Within r²SCAN+D4, LaSeO3F [P-1] (-1.5% uniaxial strain along [001]) is found to have a calculated electronic band gap of 4.59 eV.
Experimentally, AlP (F-43m) has a = 5.463 Å (synthesised from stoichiometric elements, X-ray diffraction) and a density of 2.4 g/cm³ (cubic, 300 K). zincblende aluminum phosphide was studied in r²SCAN, where its lattice constant a equals 5.479 Å, its D_calc equals 2.341 g cm⁻³, its mean nearest-neighbour (NN) spacing equals 2.372 Å and its P–neighbour distance averaged over the 4 closest atoms equals 2.372 Å.
GaAl5PAs5 [P3m1] was studied in GFN1-xTB (tight binding), where its V/N equals 21.9 Å^3/atom.
Within PET-OMAD-S (machine-learned potential), AuAgCu2 [P4/mmm] (remark: without LO-TO splitting) is found to have an ω_max(Γ) of 207 cm^-1.
Within r²SCAN+SOC, Ag2Pt5 [I4/mmm] is found to have an average DOS within approximately ±0.2 eV of the Fermi level of 1.063 states/eV per atom.
Within r²SCAN+D3(BJ), Sr2ZnPAs [P21/m] (remark: doubtful) is found to have an average high-frequency dielectric constant of 8.517 and an isotropically averaged refractive index n(λ → ∞) of 2.918.
chalcopyrite silver indium sulfide ((001) biaxial strain, ε = -1.5%) was studied in r²SCAN, where its strain component in the direction normal to (001) equals 2.256 %.
CdSrICl3 [R3m] was studied in r²SCAN, where its heat of formation equals -1.83 eV atom⁻¹.
Within PBE0, SnSiO4 [I-4] is found to have a calculated smallest valence-to-conduction band gap at the same k-point of 6.173 eV.
Pb2Ag2SeTeF2 [P4mm] was studied in PET-MAD-S 1.6 (machine-learned potential), where its compression modulus equals 55 GPa.
ZrTa2W3 [P4/mmm] was studied in r²SCAN, where its D_calc equals 15.93 g cm⁻³, its mean nearest-neighbour (NN) spacing equals 2.799 Å, its lattice constant a equals 3.251 Å, its c lattice constant equals 9.906 Å and its average distance from the W site to the atoms in its nearest-neighbour shell equals 2.990 Å.
Within SevenNet-l3i5 (machine-learned potential), CsRbHfCl4Br2 [I-4m2] is found to have a maximum zone-centre vibrational frequency of the computational cell of 297.2 cm^-1.
Within PBEsol, Pb3Si2 [R-3m] is found to have a heat of formation of 0.42 eV atom⁻¹.
Within r²SCAN, Rb2KRhF6 [Fm-3m] is found to have a calculated electronic band gap of 2.77 eV.
ordered Al0.75Ga0.25Se0.5S0.5 [Pm] was studied in r²SCAN+D3(BJ), where its heat of formation equals -0.89 eV atom⁻¹.
Within r²SCAN, Y4Sc2C3 [C2/m] is found to have a D_calc of 4.150 g cm⁻³, a mean nearest-neighbour (NN) spacing of 2.366 Å, a lattice constant a of 6.089 Å, a b of 10.58 Å, a c lattice constant of 6.262 Å and an angle between the a and c axes of the conventional cell of 107.2 deg.
Within PBEsol+DMFT, ZrTiNbGa [Cmm2] is found to have a calculated electronic band gap of 0.00 eV.
RbScTe2 [R-3m] was studied in r²SCAN, where its electron effective mass equals 0.66 mₑ.
Within r²SCAN, In4NPAs2 [R3m] (uniaxially strained by +2% along [1-100]) is found to have a V/N of 24.5 Å^3/atom.
ordered Sr0.5Ca0.5RuSi0.25Ge0.75 [I4mm] ((001) biaxial strain, ε = +2.4%) was studied in MACE-MPA-0 (machine-learned potential), where its strain energy equals 11.55 meV atom⁻¹ and its mean in-plane normal stress in the tension-positive convention equals 3.513 GPa.
ordered ZnSn0.5Ge0.5P2 [I-4] (+3.6% [100]/[001] shear strain) was studied in LDA, where its strain energy equals 5.259 meV atom⁻¹ and its shear stress τ equals 2.302 GPa.
Within PBEsol, Cs4Na4PoTe3 [I4mm] is found to have a static dielectric constant κ of 8.8.
Within optB86b-vdW, InSbO2 [R-3m] is found to have an average DOS within approximately ±0.2 eV of the Fermi level of 0.160 states/eV per atom and a ⟨vF⟩ of 11.92 10⁵ m/s.
LuSeO3F [P2_1/m] was studied in HSE06, where its V/N equals 16.2 Å^3/atom.
Zn2Cd4SeTe5 [P3m1] was studied in PBEsol, where its c13 equals 30.17 GPa, its c33 equals 79.39 GPa, its c44 equals 14.24 GPa, its Poisson's ratio νH in the Hill approximation equals 0.336, its vL (polycrystal) equals 3.406 km/s and its transverse wave speed cT in a polycrystalline solid equals 1.693 km/s.
ordered Zn0.2Hg0.8Se0.4Te0.6 [I-4m2] was studied in N12, where its heat of formation equals -0.20 eV atom⁻¹.
Within HSE06, Zr4AuAg [P4/mmm] (remark: without LO-TO splitting) is found to have an ω_max(Γ) of 221 cm^-1.
Within PET-OMat-S (machine-learned potential), WNbRuNi [Pmmm] is found to have a V/N of 14.7 Å^3/atom.
HfMg [P4/nmm] was studied in r²SCAN, where its in-plane ρλ product equals 17.18 10⁻¹⁶ Ω m² and its ρ0λ along c equals 43.45 10⁻¹⁶ Ω m².
Measurements on ZrSe2 (1T, P-3m1) find a band gap of 1.1 eV. Within HSE06+D3(BJ), ZrSe2 [R-3m] is found to have a calculated electronic band gap of 0.91 eV.
TiNbRu3Ga [Amm2] (-1.5% uniaxial strain along [001]) was studied in PBEsol, where its lowest zone-center optical phonon frequency (negative if imaginary) equals 127.9 cm^-1.
BaSc2As2 [I4/mmm] was studied in OFR2, where its calculated electronic band gap equals 0.00 eV.